Computed values

L12 TaRh₃, substitutional magnesium impurity at the tantalum site (MgTa), 1 in 8 by HSE12s -> density of electronic states g(E) within roughly 0.4 eV on either side of the Fermi level 0.384 states/eV per atom
Mg₅Ni(101) surface in P4/mmm, no. 123, 9.0 Å film by LDA (remark: doubtful: it includes the strain energy of another functional's geometry) -> surface energy γ 0.91 J/m^2
B2 PdCu in Pm3̄m, no. 221, substitutional hafnium impurity at the copper site (HfCu), 1 in 16 by r2SCAN -> density of electronic states g(E) within roughly 0.4 eV on either side of the Fermi level 0.423 states/eV per atom
MgBeSn₂As₄ in I4̄, no. 82 by HSE06 -> theoretical largest energy gap near the Fermi level 1.262 eV, theoretical occupied-unoccupied gap 1.262 eV
Sc₂NiGa, (110) film, about 9 Å thick (on the ordered crystal's own axes) by PBEsol -> vacuum work function 3.75 eV
Y6MnAs2 in P31m, P substituting for As, 1 in 6 by r2SCAN (remark: doubtful) -> substitution energy 0.15 eV
Ti₃CrN₄(112̄0) surface in R3̄m, no. 166, 4.5 Å film by r2SCAN -> magnetization M 0.56 Bohr magnetons per atom
thallium cobalt trichloride (TlCoCl₃) in P6₃/mmc, no. 194, (101̄0) slab, 5.9 Å film by HSE06 -> magnetization M 0.60 Bohr magnetons per atom